Computed values

| Crystal | Method | Remark | Result |
|---|---|---|---|
| YCuS2(100) [Pnma]/InGaP2(001) [P-4m2] [zincblende (100)] junction | r²SCAN+rVV10 | - | work of separation 0.671 J/m²; shortest distance across 2.47 Å; interface dipole -0.0446 eV |
| TaB2(10-11) [P6/mmm]/Te(10-10) [P3121] junction | r²SCAN+rVV10 | this method failed a lab check: work of separation | work of separation 1.11 J/m² |
| I4/mmm In(110) on P63mc PbI2(0001) [4H polytype] | r²SCAN+rVV10 | this method failed a lab check: work of separation | work of separation 0.241 J/m² |
| P42/mnm IrO2(100) on P4/mmm NbRu(101) | r²SCAN+rVV10 | - | work of separation 4.89 J/m²; shortest distance across 2.07 Å; contact potential 1.52 eV |
| Y2O3(110) [Ia-3]/CuBS2(101) [I-42d] junction | r²SCAN+rVV10 | - | work of separation 1.49 J/m²; shortest distance across 1.32 Å; interface dipole -2.32 eV |
| TiAl(101) on top of YAlO3(001) (orthorhombic perovskite type) | r²SCAN+rVV10 | this method failed a lab check: a work of adhesion's change between two substrates | work of separation 1.82 J/m²; work of adhesion (at most twice the metal's surface energy) 1.82 J/m²; contact angle 96.3 degrees |
| MgI2(0001) [P-3m1]/Li2S(111) [Fm-3m] junction | r²SCAN+rVV10 | - | work of separation 0.235 J/m²; shortest distance across 3.01 Å; interface dipole -0.245 eV |
| P4/nmm BiOCl(001) on P-421m BaTe3(001) | r²SCAN+rVV10 | - | work of separation 0.206 J/m²; shortest distance across 3.57 Å; interface dipole 0.291 eV |
| RbO(001) [Immm]/MnPS3(001) [C2/m] junction | r²SCAN+rVV10 | - | work of separation 0.360 J/m²; shortest distance across 3.46 Å; interface dipole -2.90 eV |
| Fm-3m KF(100) on Cmc21 Bi2GeO5(100) | r²SCAN+rVV10 | - | work of separation 0.663 J/m²; shortest distance across 2.45 Å; interface dipole -2.75 eV |
| SrMg(100) [Pm-3m]/SrS(100) [Fm-3m] junction | r²SCAN+rVV10 | this method failed a lab check: work of separation | work of separation 0.926 J/m² |
| RbI(100) [Fm-3m]/CsPbBr3(010) [Pnma] junction | r²SCAN+rVV10 | - | work of separation 0.280 J/m²; shortest distance across 3.40 Å; interface dipole -0.743 eV |